Simulation summary

* a-InGaZnO4 (cooling rate 270 K/ps), Ga atom (bonded to 4 O at 1.82 to 1.90 Å), quenched, defect-free, sample ID 8: HSE06 on r²SCAN geometries (remark: such values missed their lab check; a learned potential made the glass) quadrupole interaction constant C_Q of the ⁷¹Ga nucleus -18.2 MHz